{"compound": "(NH2 + H)/Si(100)-(2×1) with one pair on every dimer and all pairs oriented alike along the row", "system": "band of the antisymmetric N-H stretch of NH2 bonded to Si (4 modes per cell), cell covering 1.2 square nanometres", "method": "rev-vdW-DF2", "remark": "not checked against measurements", "IR intensity per cell with the field normal to the surface [km/mol]": 2.1}
{"compound": "amorphous SiO2 surface model (OH coverage = 4.1 nm⁻²)", "system": "band of the torsion of OH bonded to Si (one mode per cell) at the reacting site before the step O-H* + O-Hf(NEtMe)3* → (O)2Hf(NEtMe)2* + HNEtMe (earlier: Hf(NEtMe)4 binds at O-H and loses NEtMe as HNEtMe), cell covering 1.5 square nanometres", "method": "r2SCAN+rVV10", "remark": "not checked against measurements; one small patch, and a learned potential made the glass", "IR intensity per cell with the field normal to the surface [km/mol]": 1.2}
{"compound": "bare β-Si3N4(0001)", "system": "band of the symmetric C-H stretch of CH3 bonded to C (3 modes per cell) at the reacting site after the step Hf(NEtMe)4 → Hf(NEtMe)3* + NEtMe*, 1.5 nm² cell", "method": "PBEsol", "remark": "not checked against measurements; the product may have lower forms; rough, from few k-points", "IR intensity per cell summed over both in-plane directions [km/mol]": 51}
{"compound": "hydroxylated α-Al2O3(0001), with 15.3 bridging OH per nm²", "system": "band of the C-H stretch of CH bonded to two C and Hf (the higher in wavenumber of 2 such; 4 modes per cell) at the reacting site after the step O-H* + Hf(MeCp)2Me(OMe) → O-Hf(MeCp)2(OMe)* + CH4, 1.4 nm² cell", "method": "PBEsol", "remark": "not checked against measurements; the product may have lower forms", "IR intensity per cell with the field normal to the surface [km/mol]": 3.1}
{"compound": "Ge(100)-(2×1), with one OH and one H on each dimer, and every OH on the same side of the row", "system": "band of the O-H stretch of OH bonded to Ge (2 modes per cell) at the reacting site after the step O-H* + MoO2Cl2 → O-MoO2Cl* + HCl, 1.3 nm² cell", "method": "rev-vdW-DF2", "remark": "not checked against measurements; the product may have lower forms", "IR intensity per cell with the field normal to the surface [km/mol]": 42}
{"compound": "Si0.5Ge0.5(100)-(2×1), with one H on each dimer atom", "system": "band of the bend of SiH bonded to three Ge (2 modes per cell) at the reacting site before the step Si-H* + HfCl4 → Si-HfCl3* + HCl, 1.2 nm² cell", "method": "PBEsol", "remark": "not checked against measurements; one random arrangement of the alloy", "IR intensity per cell with the field normal to the surface [km/mol]": 0.2}
{"compound": "hydroxyl-terminated monoclinic HfO2(-111) with 2.3 terminal and 2.3 bridged OH per nm²", "system": "band of the O-H stretch of OH bonded to Hf (2 modes per cell) at the reacting site before the step Mo(CO)6 → Mo(CO)5* + CO, cell covering 1.3 square nanometres", "method": "rev-vdW-DF2", "remark": "not checked against measurements", "IR intensity per cell with the field normal to the surface [km/mol]": 24}
{"compound": "otherwise H-covered 4H-SiC(11-20)", "system": "band of the rock of SiH3 bonded to C (mixed with the motion of the slab's own bonds; the lower in wavenumber of 2 such; one mode per cell) at the reacting site after the step SiH4(g) → SiH3* + H* (at two bonded surface atoms (bare Si and bare C)), 1.1 nm² cell", "method": "rev-vdW-DF2", "remark": "not checked against measurements; the product may have lower forms; less sure, as it couples to atoms that were held", "IR intensity per cell with the field normal to the surface [km/mol]": 0.8}
{"compound": "clean Si0.25Ge0.75(001)-2×1", "system": "band of the antisymmetric deformation of SiH3 bonded to Si (2 modes per cell) at the reacting site after the step SiH4(g) → SiH3* + H* (at the two atoms of one dimer (bare Si and bare Si)), cell covering 2.5 square nanometres", "method": "PBEsol", "remark": "not checked against measurements; the product may have lower forms", "IR intensity per cell with the field normal to the surface [km/mol]": 2.7}
{"compound": "(10-10) surface of AlN with one NH2 group bonded to each outermost aluminum and one hydrogen atom to each outermost nitrogen", "system": "band of the symmetric N-H stretch of weakly hydrogen-bonded NH2 bonded to Al (2 modes per cell) at the reacting site before the step N-H* + SiMe3(NMe2) → N-SiMe3* + HNMe2, cell covering 0.9 square nanometres", "method": "PBEsol", "remark": "not checked against measurements", "IR intensity per cell with the field normal to the surface [km/mol]": 0.1}
{"compound": "bixbyite In2O3(111) hydroxylated to 3.4 bridging OH groups per nm²", "system": "band of the antisymmetric C-H stretch of CH3 bonded to Si (6 modes per cell) at the reacting site after the step O-H* + SiMe3(NMe2) → O-SiMe3* + HNMe2, cell covering 1.8 square nanometres", "method": "PBEsol", "remark": "not checked against measurements; the product may have lower forms", "IR intensity per cell with the field normal to the surface [km/mol]": 20}
{"compound": "Ru(0001), with a full layer of H in fcc hollows", "system": "band of the up-and-down vibration of H bonded to three Ru (16 modes per cell), cell covering 1.0 square nanometres", "method": "rev-vdW-DF2", "remark": "not checked against measurements", "IR intensity per cell with the field normal to the surface [km/mol]": 0.9}
{"compound": "ZrO2(-111) (monoclinic, hydroxylated, terminal OH 2.3/nm², bridging OH 2.3/nm², H2O 2.3/nm²)", "system": "band of the torsion of OH bonded to Zr (3 modes per cell), cell covering 1.3 square nanometres", "method": "rev-vdW-DF2", "remark": "not checked against measurements", "IR intensity per cell with the field normal to the surface [km/mol]": 0.3}